Calculated properties

VRuO<sub>4</sub> (Cmmm), lattice fixed to that of TaRuO<sub>4</sub> by DFT-PBEsol (remark: doubtful) -> lowest q = 0 optical phonon frequency ν<sub>opt</sub> (minus sign if imaginary) -358.1 cm-1
Na<sub>3</sub>CdH<sub>5</sub> (I4/mcm) by DFT-PBEsol -> hole eff. mass (directional harmonic avg.) 0.945 m0, Hill-averaged shear modulus G<sub>H</sub> 14.52 GPa, polycrystalline Young's modulus (Hill) 35.99 GPa, elastic stiffness c11 37.85 GPa, elastic stiffness c12 10.88 GPa
yttrium niobate (I4<sub>1</sub>/amd), shear strain of +1.5% between the [100] and [001] directions by DFT (r2SCAN) -> static dielectric constant ε<sub>0</sub> 13
WRh<sub>7</sub> (Fm-3m) by rev-vdW-DF2 -> heat of formation -0.1 eV atom⁻¹